First-principles data

VNi12Ge3 [P4/mmm] was studied in r2SCAN meta-GGA, where its magnetic moment equals 0.00 μB/atom.

Within r2SCAN+U, CrNpF6 [R-3] is found to have a magnetic moment of 0.88 μB/atom.

Gd2Co3Ga9 [Cmcm] was studied in r2SCAN meta-GGA, where its magnetic moment equals 0.00 μB/atom.

Zr4CoCu [P4/mcc] was studied in r2SCAN meta-GGA, where its magnetic moment equals 0.00 μB/atom.

U2Al3C4 [P6_3/mmc] was studied in r2SCAN meta-GGA, where its magnetic moment equals 0.00 μB/atom.

Within r2SCAN+U, FeHfTaO6 [P42nm] is found to have a magnetic moment of 0.00 μB/atom.

Within r2SCAN meta-GGA, SrLa3Fe [Pm-3m] is found to have a magnetic moment of 0.00 μB/atom.

Within r2SCAN meta-GGA, UCuGa [P63/mmc] is found to have a magnetic moment of 0.00 μB/atom.